Compound & System & Theory & Remark & Relative energy (polar Pca2_1 film = 0) [meV per formula unit] \\
\hline
Hf$_{0.5}$Zr$_{0.5}$O$_{2}$:Ga (Pca2₁, 6.25% cation-site substitution, 1.56% of O sites vacant for charge balance) & Hf$_{15}$Zr$_{15}$Ga$_{2}$O$_{63}$ SQS supercell, one configuration, matched to the polar phase's (001) plane at -1% biaxial strain, own lowest-energy orientation & DFT-PBEsol & not checked against measurements & 0.0 \\
monoclinic (P21/c) HfO2 with Al on 6.25% of the cation sites and compensating vacancies on 1.56% of the O sites & clamped to the polar phase's (001) plane at +1% biaxial strain, in its own lowest orientation, one quasi-random Hf30Al2O63 cell & HSE06 on r2SCAN+rVV10 geometries & not checked against measurements & -59.1 \\
t-ZrO$_{2}$:Al (P42/nmc) with 6.25% Al on the cation sublattice and 1.56% charge-compensating V_O on the O sublattice & Zr$_{30}$Al$_{2}$O$_{63}$ SQS supercell, one configuration, matched to the polar phase's (001) plane at +1% biaxial strain, own lowest-energy orientation & DFT-r2SCAN & the same calculation in r2SCAN+rVV10 missed its lab check; the tetragonal cell is distorted, and is tetragonal only on average & -27.2 \\
t-ZrO$_{2}$:Ca (P42/nmc) with 3.12% Ca on the cation sublattice and 1.56% charge-compensating V_O on the O sublattice & Zr$_{31}$CaO$_{63}$ SQS supercell, one configuration, matched to the polar phase's (111) plane at 0% biaxial strain, own lowest-energy orientation & r2SCAN+rVV10 & this method missed its lab check & 14.5 \\
ZrO$_{2}$:Mg (Pca2₁, 3.12% cation-site substitution, 1.56% of O sites vacant for charge balance) & Zr$_{31}$MgO$_{63}$ SQS supercell, one configuration, matched to the polar phase's (001) plane at -2% biaxial strain, own lowest-energy orientation & HSE06 on r2SCAN+rVV10 geometries & not checked against measurements & -21.8 \\
t-Hf$_{0.5}$Zr$_{0.5}$O$_{2}$:Sc (P42/nmc) with 6.25% Sc on the cation sublattice and 1.56% charge-compensating V_O on the O sublattice & Hf$_{15}$Zr$_{15}$Sc$_{2}$O$_{63}$ SQS supercell, one configuration, matched to the polar phase's (111) plane at -2% biaxial strain, own lowest-energy orientation & r2SCAN+rVV10 & this method missed its lab check; the tetragonal cell is distorted, and is tetragonal only on average & 13.7 \\
polar orthorhombic (Pca21) HfO2 with Ce on 6.25% of the cation sites & clamped to the polar phase's (111) plane at +3% biaxial strain, in its own lowest orientation, one quasi-random Hf30Ce2O64 cell & DFT (LDA) & not checked against measurements & 0.0 \\
antipolar o-HfO$_{2}$ (Pbca) & ε$_{xx}$ = ε$_{yy}$ = -1% referred to the polar phase's (101) plane, this phase's own lowest-energy orientation & DFT-PBEsol & not checked against measurements & -20.6 \\
antipolar o-HfO$_{2}$ (Pbca) with 3.12% Ba cation substitution compensated by 1.56% vacancies on the O sublattice & Hf$_{31}$BaO$_{63}$ SQS supercell, one configuration, matched to the polar phase's (001) plane at 0% biaxial strain, own lowest-energy orientation & DFT (LDA) & not checked against measurements & -17.0 \\
monoclinic HfO$_{2}$, space group P21/c, doped with calcium (3.12% of cation sites) and containing 1.56% compensating oxygen vacancies & Hf$_{31}$CaO$_{63}$ SQS supercell, one configuration, matched to the polar phase's (001) plane at -2% biaxial strain, own lowest-energy orientation & DFT-r2SCAN & not checked against measurements & -42.7 \\
antipolar o-Hf$_{0.5}$Zr$_{0.5}$O$_{2}$ (Pbca) with 3.12% Mg cation substitution compensated by 1.56% vacancies on the O sublattice & Zr$_{16}$Hf$_{15}$MgO$_{63}$ SQS supercell, one configuration, matched to the polar phase's (001) plane at -2% biaxial strain, own lowest-energy orientation & DFT-PBEsol & not checked against measurements & -41.0 \\
monoclinic Hf$_{0.5}$Zr$_{0.5}$O$_{2}$ (P21/c) alloyed with Ce at 6.25% of the metal sites & Hf$_{15}$Zr$_{15}$Ce$_{2}$O$_{64}$ SQS supercell, one configuration, matched to the polar phase's (111) plane at +1% biaxial strain, own lowest-energy orientation & DFT-r2SCAN & not checked against measurements & 28.7 \\